First-principles data

Co19Pr5B6 (P6/mmm) by DFT (r2SCAN) => states at the Fermi level 0.54 per eV per atom
Cr4Mo (I4/m) by DFT (r2SCAN) => states at the Fermi level 0.22 per eV per atom
Sc2Mg2PtAuZn2 (P-4m2) by DFT (r2SCAN) => states at the Fermi level 0.50 per eV per atom
TaCrP4 (Cm) by DFT (r2SCAN) => states at the Fermi level 0.25 per eV per atom
Sn2GaAgSr (I-4m2) by DFT (r2SCAN) => states at the Fermi level 0.24 per eV per atom
Mg5Ni4Cu (P4/mmm) by DFT (r2SCAN) => states at the Fermi level 0.36 per eV per atom
VNb2TaTe8 (R3m) by r2SCAN+rVV10 => states at the Fermi level 0.39 per eV per atom
Zn3Pd3Mg (R-3m) by DFT (r2SCAN) => states at the Fermi level 0.34 per eV per atom
Ag4SbTe2 (C2) by r2SCAN+rVV10 => states at the Fermi level 0.28 per eV per atom
SnPd3Sr2Ge4 (P-4m2) by DFT (r2SCAN) => states at the Fermi level 0.34 per eV per atom
Au8Ag2Sb (P4/mmm) by DFT (r2SCAN) => states at the Fermi level 0.33 per eV per atom
CaIrPdSn2 (P4/nmm) by DFT (r2SCAN) => states at the Fermi level 0.50 per eV per atom
MoFeP (Pnma) by DFT (r2SCAN) => states at the Fermi level 0.37 per eV per atom
BiRh3Te (Pmc2_1) by DFT (r2SCAN) => states at the Fermi level 0.62 per eV per atom
ordered Zr0.5Ti0.5Nb7 (Cmmm) by DFT (r2SCAN) => states at the Fermi level 1.48 per eV per atom
Au2Mg4Ge (R-3m) by DFT (r2SCAN) => states at the Fermi level 0.27 per eV per atom
AlPtHf (P-62m) by DFT (r2SCAN) => states at the Fermi level 0.65 per eV per atom
Ti2Ni (I4/mcm) by DFT (r2SCAN) => states at the Fermi level 0.97 per eV per atom
AlCrNbC (P6_3mc) by DFT (r2SCAN) => states at the Fermi level 0.34 per eV per atom
Ti3PtC (Imma) by DFT (r2SCAN) => states at the Fermi level 0.33 per eV per atom
GaRh2Mg (P4/mmm) by DFT (r2SCAN) => states at the Fermi level 0.27 per eV per atom
PtRhYCa (F-43m) by DFT (r2SCAN) => states at the Fermi level 0.38 per eV per atom
AlCaBa2Si2 (Ibam) by DFT (r2SCAN) => states at the Fermi level 0.47 per eV per atom
Sr2Ca2Au3 (R-3m) by DFT (r2SCAN) => states at the Fermi level 0.79 per eV per atom
Sr2PdAu3Al4 (P-4m2) by DFT (r2SCAN) => states at the Fermi level 0.45 per eV per atom
Ti3Ni2Pd (P4/mmm) by DFT (r2SCAN) => states at the Fermi level 0.79 per eV per atom
Ni4Sr3As4 (Immm) by DFT (r2SCAN) => states at the Fermi level 0.61 per eV per atom
Pd4Cu2Ag3 (C2/m) by DFT (r2SCAN) => states at the Fermi level 0.44 per eV per atom
Zn9Co2La3 (Immm) by DFT (r2SCAN) => states at the Fermi level 0.64 per eV per atom
AuPd2Y (P4/mmm) by DFT (r2SCAN) => states at the Fermi level 0.18 per eV per atom
CdCuPdLu (F-43m) by DFT (r2SCAN) => states at the Fermi level 0.47 per eV per atom
Au9AgPd2 (P4/mmm) by DFT (r2SCAN) => states at the Fermi level 0.35 per eV per atom